Simulation summary

Q: What does r2SCAN+rVV10 give for the band of the Ga-O stretch of OH bonded to Ga (the lower in wavenumber of 2 such; one mode per cell) at the reacting site before the step O-H* + O-AlMe2* → (O)2AlMe* + CH4 (earlier: AlMe3 monomer binds at O-H and loses Me as CH4) on amorphous InGaZnO4 with 6.9 OH per nm² (1.2 nm² cell) (remark: one small patch, and a learned potential made the glass; noisy force constants)?
A: The Cartesian spring constant between the bonded atoms along the internuclear axis is 16.1 eV/Å².

Task: estimate the result of a mean-field microkinetic model on optB88-vdW//rev-vdW-DF2 (worse than guessing on published processes) for thermal ALD of Cu on Cu(111) from Cu(hfac)(cod), then chd (doses: 10 Pa for 2 s then 100 Pa for 10 s, with 5 s purges, chd: 1,3-cyclohexadiene, cod: 1,5-cyclooctadiene, hfac: hexafluoroacetylacetonate) (remark: this model missed its lab check; the precursor already loosens a ligand as it lands; the model has no sink for the precursor's carbon, so any that stays limits growth; no sign that the precursor is stable).
Answer: T_max of the ALD window (temperature scan from 50 to 400 °C) 250 °C

Q: What does PBEsol ΔSCF on HSE06 geometries give for an O atom (bonded to 1 Si at 1.64 Å and 2 Ga at 1.94 to 1.96 Å; 0.6 Å into the β-Ga2O3 from the interface) in a stack of a-SiO2/β-Ga2O3(001) (remark: atoms' shifts narrowly missed their lab check; one small model of the interface)?
A: The O 1s binding energy shift with respect to the average peak position within the β-Ga2O3 is 0.33 eV, the initial-state part of the O 1s shift (relative to the mean line inside the β-Ga2O3) is -0.22 eV and the final-state (screening) part of the O 1s shift (relative to the mean line inside the β-Ga2O3) is 0.55 eV.

Q: What does HSE06 hybrid DFT give for a defect pair of zinc incorporated on the aluminum sublattice and zinc incorporated on the aluminum sublattice in aluminum nitride (charge 0, spin 1, about Cs symmetry, nucleus: N with 3 Al at 1.90 Å and 1 Zn at 2.30 Å, 3.16 Å from the atom with the most spin) (remark: sensitive to the k-mesh)?
A: The principal component of A(¹⁴N) with the smallest absolute value is -5.39 MHz, the ¹⁴N principal hyperfine coupling constant (middle by magnitude) is -5.73 MHz, the largest-magnitude principal component of the nitrogen-14 hyperfine interaction is 41.0 MHz and the core polarisation term of the ¹⁴N isotropic HFCC is -15.6 MHz.

Q: What does r2SCAN on HSE06 geometries give for a defect pair of an yttrium vacancy and an oxygen vacancy in bixbyite yttria (charge -2, spin 1/2, on the Y site with 6 O at a mean 2.28 Å, about C1 symmetry, nucleus: O with 4 Y at 2.25 to 2.35 Å, 2.35 Å from the atom with the most spin) (remark: in a test radical the isotropic part was over 25% off the all-electron value)?
A: The Fermi contact hyperfine coupling a_iso of ¹⁷O is -12.8 MHz and the electron–nuclear dipolar coupling constant T for ¹⁷O (A∥ = A_iso + 2T) is -2.88 MHz.

Task: estimate the RPBE//r2SCAN+rVV10 result for the reaction In(CH3COO)2* + F* + CH3COOH(g) → In(CH3COO)3* + HF(g) at a top In atom (originally bonded to 3 O and 3 F) on fluorinated (111)-oriented slab of bixbyite In2O3 with 3.4 × 10¹⁴ fluorine atoms per cm² (A = 1.78 nm² per surface cell) (remark: not checked against measurements; a state may be metastable).
Answer: ligand uptake energy (negative = exothermic) 0.64 eV

Q: What does r2SCAN+rVV10 give for (Sc, N)-codoped rock-salt MgO (2 Sc replacing Mg, 2 N replacing O, 16 formula units) (lowest arrangement found, stress-free, space group Fmmm) (remark: not checked against measurements)?
A: The N weight at the valence band maximum (VBM) is 0.59, the O weight at the valence band maximum (VBM) is 0.28, the Sc weight at the valence band maximum (VBM) is 0.09, the Sc weight at the conduction band minimum (CBM) is 0.78, the O weight at the conduction band minimum (CBM) is 0.09 and the Mg weight at the conduction band minimum (CBM) is 0.07.

Task: estimate the r2SCAN meta-GGA result for a defect pair of gallium incorporated on the zirconium sublattice and carbon incorporated on the oxygen sublattice in monoclinic zirconium dioxide (P2_1/c) (charge +1, on the O site with 3 Zr at 2.05 to 2.16 Å, atom: C with 2 O at 1.43 to 1.44 Å, 1 Ga at 1.89 Å and 1 Zr at 2.40 Å, part of the defect).
Answer: ground-state Bader charge of C 0.24 e

Q: What does CCSD(T)//ωB97X-D3(BJ) give for the gas-phase dissociation triaz → (CH3)2CHNNN + iPr (parent molecule: the neutral radical of the 1,3-diisopropyltriazenido ligand) (remark: not checked against measurements)?
A: The D_0 is 0.62 eV.

Task: estimate the HSE06 on r2SCAN geometries result for an O atom (of a hydroxyl; neighbours In at 2.10 Å (which has 5 O), In at 2.23 Å (5 O), In at 2.36 Å (6 O); H at 1.018 Å; 1.02 Å from the defect) at an O vacancy holding two H (charge +2; as one H on metal and a hydroxyl; the missing O was bonded to 2 In and 1 Zn; nearest metals Zn at 1.9 Å, In at 2.3 Å, In at 2.5 Å, Zn at 2.7 Å and In at 3.4 Å) in amorphous In-Zn mixed oxide with a molar In-to-Zn ratio of 5:1 (remark: such values missed their lab check; a learned potential made the glass; the sign means little, as η is near 1).
Answer: ¹⁷O quadrupole coupling constant (C_Q) 3.56 MHz and EFG tensor asymmetry 0.97

Q: What does scalar-relativistic r2SCAN give for an isolated neutral Ta–Hg atom pair (classical trajectories on the repulsive branch of the lowest potential curve found, Hg impinging on stationary Ta, laboratory impact energy) (remark: not checked against measurements)?
A: The −(1/N)(dE/dx)_n at E = 211 eV is 595 eV Å², the −(1/N)(dE/dx)_n at E = 633 eV is 1180 eV Å², the −(1/N)(dE/dx)_n at E = 2109 eV is 2340 eV Å² and the −(1/N)(dE/dx)_n at E = 6326 eV is 4130 eV Å².

Task: estimate the rev-vdW-DF2 result for the band of the O-H stretch of OH bonded to Hf and Si (one mode per cell) at the reacting site after the step Hf-O-H* + Ti(OMe)4 → Hf-O-Ti(OMe)3* + MeOH (earlier: HfCl4 binds at O-H and loses Cl as HCl, then H2O replaces the grafted group's Cl with OH, releasing HCl (three times)) on α-cristobalite SiO2(101) with a single-silanol density of 4.9 nm⁻² (A_cell = 1.6 nm²) (remark: such values missed their lab check in r2SCAN+rVV10; the product may have lower forms).
Answer: wave number (harmonic) 3581 cm⁻¹

Task: estimate the r2SCAN meta-GGA result for cubic indium(III) arsenide (F-43m) (sheared along [100] on (001), cell otherwise free to relax).
Answer: true shear stress τ at γ = 21% 7.46 GPa, true shear stress τ at γ = 24.5% 8.26 GPa, true shear stress τ at γ = 28% 8.76 GPa, true shear stress τ at γ = 29.8% 8.88 GPa and true shear stress τ at γ = 30.6% 8.93 GPa

Task: estimate the HISS result for interstitial C near the interface of SiO2 on 4H-SiC(1-100) (0.9 Å into the 4H-SiC from interface 1, bonded to 3 C at charge +2, bonded to 3 C + 1 Si at charge -2, Fermi level at the VBM of 4H-SiC, against graphite) (remark: one site in one model; includes a wider rearrangement of the stack; the defect moves or rebonds away from this site; not checked against measurements).
Answer: E^f (q = +1) 1.72 eV, E^f (q = 0) 3.73 eV, E^f (q = -1) 7.01 eV and E^f (q = -2) 10.89 eV

Task: estimate the HSE06 hybrid DFT result for an O vacancy near the interface of HfO2/SiO2 on Si(110) (0.1 Å into the amorphous HfO2 from interface 2, the first interface of SiO2 with HfO2, at a site bonded to 2 Hf + 1 Si) (remark: one site in one model; this method missed its lab check; includes rebonding).
Answer: configuration coordinate displacement ΔQ for the +1/0 transition 14.3 amu^½ Å

Q: What does RPBE give for ordered Zr-for-Ru substitution (1 per 16 Ru sites) in ruthenium metal (P6_3/mmc) (neutral Ru15Zr supercell, space group P-6m2)?
A: The average cell edge a reduced to the host unit cell is 2.757 Å and the average lattice parameter c referred to the host unit cell is 4.376 Å.

Q: What does DFT (PBEsol) give for Pbcn HfO2 (in-plane lattice fixed to the polar phase's (101) plane at +3% biaxial strain, most stable orientation of this phase) (remark: not checked against measurements)?
A: The shortest cell edge in the pseudocubic setting is 4.922 Å, the intermediate pseudo-cubic cell parameter is 5.168 Å and the largest of the three pseudocubic cell lengths is 5.684 Å.

Q: What does r2SCAN+rVV10 give for a Ru atom (bonded to 7 C, and to 3 Mo of the surface) of intact adsorbed (2,4-dimethylpentadienyl)(ethylcyclopentadienyl)ruthenium on bare Mo(110) (coverage 0.89 per nm²) (remark: partly dissociated, with a bond stretched by over 18%)?
A: The minimum bond distance r_min(Ru–C) is 2.24 Å, the longest Ru–C bond length is 2.42 Å, the min. Ru-Mo bond length (to surface) is 2.51 Å, the longest Ru–Mo bond length to the surface is 2.90 Å and the height above the topmost non-hydrogen atom of the adsorbate-free surface is 2.1 Å.

Task: estimate the DFT (PBEsol) result for a single Nb adatom on bare wurtzite ZnO(10-10) (unreacted with the surface) (remark: the same calculation in r2SCAN+rVV10 missed its lab check; rests on an intact structure that is metastable against reacting with the surface; the program warned about an electronic state).
Answer: atomic binding energy to the surface, referenced to the atom in vacuum (positive if bound) 3.92 eV

Q: What does r2SCAN-D4/SMD//B3LYP-D4 give for the aqueous oxidation of the Si-P bond of SiH2(OH)-PH2 (a cluster model of phosphorus-doped silicon) by H2O2 with HF (multi-step oxidation pathway, 3 extra explicit waters, 1 mol L⁻¹ pre-associated etchant) (remark: this method missed its lab check)?
A: The Gibbs free energy barrier at 25 °C (largest rise from the reactants or any preceding minimum) is 48.8 kJ/mol and the common logarithm of the transition-state theory (TST) rate per bond per second with 1 molar pre-associated etchant at 25 °C is 4.2.

Q: What does ωB97M-V//r2SCAN+rVV10 with a CCSD(T) cluster correction give for the etch step (*N)2(*NH)SiF + HF(g) + iPrOH(g) → (*N)2SiF2···*NH2 + CH3(CH(CH3)(OH))(g) (HF adding across the Si-N back bond (to *NH), with iPrOH as the proton's relay) on Si3N4(0001) (β phase) covered by NH2 at 6.0 per nm² and NH at 6.0 per nm² (A = 1.50 nm² per surface cell) (remark: not checked against measurements)?
A: The combined adsorption energy of the two reactant molecules before reaction (negative = exothermic) is -1.26 eV, the ΔE_rxn (separated reactants → separated products) is 0.28 eV, the reaction energy to the adsorbed products, referenced to the separated reactants, excluding desorption is -0.43 eV and the desorption energy (E_des) of the gas-phase product is 0.71 eV.

Q: What does HSE06 on r2SCAN geometries give for a Zn atom (bonded to 4 O at 1.93 to 2.01 Å) in amorphous In-Ga-Zn-O (In:Ga:Zn = 2:1:3) (non-defective cell, melt-quench realization 6) (remark: such values missed their lab check; a learned potential made the glass)?
A: The ⁶⁷Zn C_Q is 16.3 MHz.

Q: What does HISS give for Cl on Te's site in ZnTe (F-43m) (net spin 1 μB at charge 0 and 0 μB at charge -1) (remark: one charge is never the lowest (negative U); this method missed its lab check)?
A: The acceptor ionization energy (-/0) is 1.50 eV and the E_CBM - E(-/0) is 1.13 eV.

Q: What does HSE06 hybrid DFT give for an N dangling bond (backed by three Ga) with added F near the interface of HfO2 on GaN(0001) (1.2 Å into the GaN from interface 2, the N face, (000-1), of GaN against HfO2) (remark: one site in one model; the passivant also bonds to other atoms)?
A: The net spin polarization N↑ − N↓ in charge state 0 is 0.00 Bohr magnetons, the shortest bond length of the F atom, to N, charge state 0 is 1.474 Å and the Q(F) from IAO analysis, charge state 0 is -0.22 e.